Simulation summary

Compound & Symmetry & Case & Method & Remark & Result \\
\hline
Si(100)-(2×1), with one H on each dimer atom & - & band of the C-C stretch of CH2 bonded to C and Si (mixed with the rock of CH3 bonded to C; C-C stretch of CH3 bonded to C; one mode per cell) at the reacting site after the step Si-H* + Si(nPr)(OMe)3 → Si-Si(nPr)(OMe)2* + MeOH, 1.2 nm² cell & GGA-PBEsol & the product may have lower forms & harmonic wavenumber 887 cm-1 \\
hydroxylated (101) face of α-cristobalite SiO$_2$ with 4.9 OH nm⁻² present as single silanols & - & band of the antisymmetric C-H stretch of CH3 bonded to Si (6 modes per cell) at the reacting site before the step O-SiMe3* + Al2Me6 → O-Al2Me5* + SiMe4 (earlier: SiMe3(NMe2) binds at O-H and loses NMe2 as HNMe2), lateral cell size 1.6 nm² & r²SCAN+rVV10 & such values missed their lab check in r2SCAN+rVV10 & harmonic wavenumber (intensity-weighted mean) 3094 cm-1; anharmonic wavenumber (Morse estimate) 2968 cm-1; harmonic wavenumber with D in place of H 2288 cm-1 \\
m-hafnium oxide & - & (Sc$_\text{Hf}$ + Si$_\text{Hf}$) complex, charge -2, C1 symmetry, local vibrational mode: the highest of 2, mainly a stretch of O-Si & RPBE at r²SCAN's lattice & its lab check passed, but had no case like this & harmonic wavenumber 870 cm-1 \\
amorphous InGaZnO$_4$ with a surface OH density of 6.9 nm⁻² & - & band of the O-H stretch of hydrogen-bonded OH bonded to Ga and In (one mode per cell) at the reacting site before the step O-H* + O-SiH2(NHtBu)* → (O)2SiH2* + tBuNH2 (earlier: SiH2(NHtBu)2 binds at O-H and loses NHtBu as tBuNH2), lateral cell size 1.2 nm² & rev-vdW-DF2 & such values missed their lab check in r2SCAN+rVV10; one small patch, and a learned potential made the glass & harmonic wavenumber 3005 cm-1 \\
zincblende gallium arsenide & - & (Mg$_\text{Ga}$ + H$_\text{i}$) complex, charge 0, Cs symmetry, local vibrational mode: the 2nd highest of 5 & r²SCAN & the cell may be too small; less sure, as it changed much with one k-point & harmonic wavenumber 623 cm-1; harmonic wavenumber (D in place of the defect's H) 462 cm-1; harmonic wavenumber (²⁶Mg in place of ²⁴Mg at the defect's Mg) 621 cm-1 \\
β-Si$_3$N$_4$(0001) with 6.0 NH$_2$/nm² and 6.0 NH/nm² & - & band of the wag of CH2 bonded to C and Ru (the higher in wavenumber of 2 such; one mode per cell) at the reacting site after the step Ru(dmbd)(CO)3 → Ru(dmbd)(CO)2* + CO (dmbd = 2,3-dimethylbutadiene), lateral cell size 1.5 nm² & rev-vdW-DF2 & such values missed their lab check in r2SCAN+rVV10; the product may have lower forms & harmonic wavenumber 959 cm-1 \\
zincblende indium phosphide & F$\bar{4}$3m, No. 216 & (N$_\text{P}$ + Va$_\text{P}$) complex, charge +1, C1 symmetry, local vibrational mode: the highest of 3, mainly a stretch of In-N & RPBE at r²SCAN's lattice & the structure may be metastable in r2SCAN & harmonic wavenumber (64-site cell, one k-point) 488 cm-1 \\
cubic yttrium oxide & Ia$\bar{3}$, No. 206 & (Ge$_\text{Y}$ + N$_\text{O}$) complex, charge +1, C1 symmetry, local vibrational mode: the 3rd highest of 4 & r²SCAN & its lab check passed, but had no case like this; may lie within the host's longitudinal optical band & harmonic wavenumber 637 cm-1; harmonic wavenumber (¹⁵N in place of ¹⁴N at the defect's N) 633 cm-1 \\
(0001)-oriented α-Al$_2$O$_3$ with a hydroxylated surface (15.3 bridging OH sites/nm²) & - & band of the Si-O stretch of O bonded to two Al and Si (one mode per cell) at the reacting site before the step O-H* + O-SiMe2(NMe2)* → (O)2SiMe2* + HNMe2 (earlier: SiMe2(NMe2)2 binds at O-H and loses NMe2 as HNMe2), lateral cell size 1.4 nm² & GGA-PBEsol & such values missed their lab check in r2SCAN+rVV10 & harmonic wavenumber 896 cm-1 \\
W(110)-(2×1)-O with O in threefold hollows at half-monolayer coverage & - & gain peak (mostly the C-H stretch of CH3 bonded to N; the lower in wavenumber of 2 such) in the infrared difference spectrum (after less before, reacting groups only, field normal to the surface, 20 cm-1 line width) of the step SiMe3(NMe2) → SiMe3* + NMe2*, lateral cell size 1.1 nm² & r²SCAN+rVV10 & such values missed their lab check in r2SCAN+rVV10; the product may have lower forms & harmonic wavenumber 2785 cm-1 \\
2H-MoS2 & P63/mmc & Se on S's site next to interstitial H, 2H polytype, at the measured lattice, charge +1, C3v symmetry, local vibrational mode: the highest of 2, mainly a stretch of S-H & RPBE & - & harmonic wavenumber 2385 cm-1 \\
bare molybdenum (110) substrate & - & band of the antisymmetric C-H stretch of CH3 bonded to three Mo (one mode per cell) at the reacting site after the step GaMe3 → GaMe2* + Me*, lateral cell size 1.1 nm² & r²SCAN+rVV10 & such values missed their lab check in r2SCAN+rVV10; the product may have lower forms & harmonic wavenumber 2751 cm-1; anharmonic wavenumber (Morse estimate) 2609 cm-1; harmonic wavenumber with D in place of H 2028 cm-1 \\
otherwise H-covered Ge(110) & - & band of the Ge-H stretch of GeH bonded to three Ge (one mode per cell) beside the reacting site before the step SiH2Cl2(g) → SiHCl2* + H* (at two bonded surface atoms (bare Ge and bare Ge)), 1.4 nm² cell & rev-vdW-DF2 & - & harmonic wavenumber 1924 cm-1 \\
Ir(111) surface with a (2×2) overlayer of O in fcc hollows at 0.25 ML coverage & - & band of the bend of CH bonded to two C and Ir (mixed with the C-C stretch of CH bonded to two C and Ir; the 2nd highest in wavenumber of 6 such; one mode per cell) at the reacting site after the step RuCp2 → Ru(C5H5)* + C5H5*, lateral cell size 1.0 nm² & GGA-PBEsol & such values missed their lab check in r2SCAN+rVV10; the product may have lower forms & harmonic wavenumber 1295 cm-1 \\
HZO & Pc, No. 7 & (Si$_\text{Hf}$ + O$_\text{i}$) complex, polar orthorhombic phase, Hf and Zr in alternate (001) planes, charge +2, at a 4-fold site of O, C1 symmetry, local vibrational mode: the 2nd highest of 5 & RPBE at r²SCAN's lattice & its lab check passed, but had no case like this & harmonic wavenumber 904 cm-1 \\
β-gallium oxide & - & (N$_\text{O}$ + Zn$_\text{Ga}$) complex, charge +2, at a 4-fold site of Ga and a 3-fold site of O, C1 symmetry, local vibrational mode: the only one, mainly a stretch of O-N & RPBE at r²SCAN's lattice & its lab check passed, but had no case like this & harmonic wavenumber 1284 cm-1 \\
hydroxylated hexagonal La$_2$O$_3$(0001) at a coverage of 10.0 OH per nm² & - & band of the bend of OH bonded to three La (the 3rd highest in wavenumber of 3 such; 2 modes per cell) at the reacting site after the step O-HfCl3* + H2O → O-HfCl2(OH)* + HCl (earlier: HfCl4 binds at O-H and loses Cl as HCl), lateral cell size 1.2 nm² & GGA-PBEsol & such values missed their lab check in r2SCAN+rVV10; one of several forms of this termination; the product may have lower forms; less sure, as it couples to atoms that were held & harmonic wavenumber (intensity-weighted mean) 623 cm-1 \\
Ru(0001), with a quarter layer of O in hcp hollows (2×2) & - & band of the symmetric C-H stretch of CH3 bonded to N (one mode per cell) at the reacting site after the step SiMe3(NMe2) → SiMe3* + NMe2*, 1.0 nm² cell & r²SCAN+rVV10 & such values missed their lab check in r2SCAN+rVV10; the product may have lower forms & harmonic wavenumber 2966 cm-1; anharmonic wavenumber (Morse estimate) 2834 cm-1; harmonic wavenumber with D in place of H 2128 cm-1 \\
wurtzite gallium nitride & - & (B$_\text{Ga}$ + Ga$_\text{i}$) complex, charge 0, Cs symmetry, local vibrational mode: the 3rd highest of 4, in a phonon gap & PBEsol at r²SCAN's lattice & its lab check passed, but had no case like this & harmonic wavenumber 413 cm-1 \\
wurtzite aluminum nitride & P6$_3$mc, No. 186 & (Ga$_\text{Al}$ + H$_\text{i}$) complex, charge -1, Cs symmetry, local vibrational mode: the 2nd highest of 3 & HSE06 at r²SCAN's lattice & - & harmonic wavenumber 1683 cm-1 \\
4H-silicon carbide & - & (C$_\text{Si}$ + Ti$_\text{Si}$) complex, 4H polytype, charge -1, C1 symmetry, local vibrational mode: the 2nd highest of 5, mostly of atoms other than the defect's C, in a phonon gap & r²SCAN & its lab check passed, but had no case like this & harmonic wavenumber 707 cm-1; harmonic wavenumber (96-site cell, one k-point) 705 cm-1; harmonic wavenumber (¹³C in place of ¹²C at the defect's C) 706 cm-1; harmonic wavenumber (¹³C in place of ¹²C at a C 1.66 Å from the defect's C) 697 cm-1 \\
hydroxylated monoclinic ZrO2(001), with 7.5 bridging OH per nm² & - & band of the O-H stretch of OH bonded to two Zr (4 modes per cell), 1.1 nm² cell & r²SCAN+rVV10 & such values missed their lab check in r2SCAN+rVV10 & harmonic wavenumber (intensity-weighted mean) 3812 cm-1; anharmonic wavenumber (Morse estimate) 3626 cm-1; harmonic wavenumber with D in place of H 2774 cm-1 \\
bixbyite indium oxide & - & (Sn$_\text{In}$ + O$_\text{i}$) complex, charge +1, C1 symmetry, local vibrational mode: the only one found about its light atoms, mainly a stretch of O-O & r²SCAN & its lab check passed, but had no case like this & harmonic wavenumber 931 cm-1; harmonic wavenumber (¹⁸O in place of ¹⁶O at the defect's O) 905 cm-1; harmonic wavenumber (¹⁸O in place of ¹⁶O at an O 1.48 Å from the defect's O) 906 cm-1 \\